Calculated properties

compound; system; theory; remark; result
interstitial oxygen in amorphous indium gallium zinc oxide (In:Ga:Zn = 5:1:3); at a site where it rests at charge 0 as a peroxide ion, with O bonded to Ga at 1.92 Å, In at 2.46 Å, In at 2.61 Å, and O bonded to Zn at 2.11 Å, In at 2.15 Å; HISS; "a learned potential made the glass; not checked against measurements, and a related check on crystals missed; one site in one model"; "(2−/0) charge transition level below the CBM 1.16 eV; (2−/0) charge transition level above the VBM 1.80 eV"
oxygen vacancy in amorphous indium–gallium oxide (In:Ga atomic ratio 1:5); 180-atom supercell, sample 3; DD-PBE0; "a learned potential made the glass; not checked against measurements"; energy of the conduction band minimum relative to the (+2/0) transition level, between each charge state's most favourable site 0.37 eV